Simulation summary

With r²SCAN+rVV10, we obtain for P21/c HfO2 with 12.5% of the cations replaced by Al and 6.25% by W (fully relaxed, single Hf26Al4W2O64 SQS) (remark: not checked against measurements) an energy relative to the polar o-phase (Pca2_1) of -62.7 meV per formula unit.
Calculations on antipolar orthorhombic (Pbca) HfO2 with La on 12.5% of the cation sites and compensating vacancies on 3.12% of the O sites, with the dopants filling adjacent cation planes in turn, normal to the polar phase's a axis (stress-free, Hf28La4O62 cell) with PBEsol (remark: not checked against measurements) yield an energy relative to the polar o-phase (Pca2_1) of -18.8 meV per formula unit.
Calculations on antipolar orthorhombic (Pbca) Hf0.5Zr0.5O2 with N on 1.56% of the anion sites and F on 1.56% of the anion sites (stress-free, one quasi-random Hf16Zr16O62NF cell) with LDA (remark: not checked against measurements) yield an energy relative to the polar o-phase (Pca2_1) of -15.2 meV per formula unit.
With PBEsol, we obtain for monoclinic (P21/c) HfO2 with C on 1.56% of the anion sites and compensating vacancies on 1.56% of the O sites (stress-free, Hf32CO62 cell) (remark: not checked against measurements) an energy relative to the polar o-phase (Pca2_1) of -72.3 meV per formula unit.
With r²SCAN+rVV10, we obtain for P21/c HfO2 with 6.25% of the cations replaced by Al and 3.12% by Mo (fully relaxed, single Hf29Al2MoO64 SQS) (remark: not checked against measurements) an energy relative to the polar o-phase (Pca2_1) of -40.3 meV per formula unit.
With PBEsol, we obtain for HfO2 in the antipolar Pbca structure, dual-substituted on the cation sublattice with 9.38% Sc and 9.38% V (fully relaxed, single Hf26Sc3V3O64 SQS) (remark: not checked against measurements) an energy relative to the polar o-phase (Pca2_1) of 7.1 meV per formula unit.
With r²SCAN+rVV10, we obtain for tetragonal (P42/nmc) HfO2 with Si on 6.25% of the cation sites and Sn on 6.25% of the cation sites (stress-free, one quasi-random Hf28Si2Sn2O64 cell) (remark: this method missed its lab check; the polar phase is strongly distorted; the tetragonal cell is distorted, and is tetragonal only on average) an energy relative to the polar o-phase (Pca2_1) of -34.7 meV per formula unit.
Calculations on antipolar Pbca Hf0.5Zr0.5O2 with a cation-site Mg fraction of 3.12% and O-site vacancy fractions of 1.56% compensating plus 1.56% uncompensated (fully relaxed, single Zr16Hf15MgO62 SQS) with HSE06 on r²SCAN+rVV10 geometries (remark: not checked against measurements) yield an energy relative to the polar o-phase (Pca2_1) of -6.4 meV per formula unit.
With r2SCAN, we obtain for ZrO2 in the antipolar Pbca structure, dual-substituted on the cation sublattice with 6.25% Ca and 12.5% Ta (fully relaxed, single Zr26Ta4Ca2O64 SQS) (remark: not checked against measurements) an energy relative to the polar o-phase (Pca2_1) of -6.0 meV per formula unit.
Calculations on antipolar Pbca-Hf0.25Zr0.75O2 with 6.25% of the host cations replaced by titanium (fully relaxed, single Zr23Hf7Ti2O64 SQS) with r2SCAN (remark: not checked against measurements) yield an energy relative to the polar o-phase (Pca2_1) of -6.6 meV per formula unit.
Calculations on Hf0.5Zr0.5O2 in the antipolar Pbca structure, dual-substituted on the cation sublattice with 6.25% Ba and 12.5% Ta (fully relaxed, single Hf13Zr13Ta4Ba2O64 SQS) with LDA (remark: not checked against measurements) yield an energy relative to the polar o-phase (Pca2_1) of -18.5 meV per formula unit.
With HSE06 on r²SCAN+rVV10 geometries, we obtain for monoclinic (P21/c) Hf0.5Zr0.5O2 with Sc on 3.12% of the cation sites and P on 3.12% of the cation sites (stress-free, one quasi-random Hf15Zr15ScPO64 cell) (remark: not checked against measurements) an energy relative to the polar o-phase (Pca2_1) of -58.7 meV per formula unit.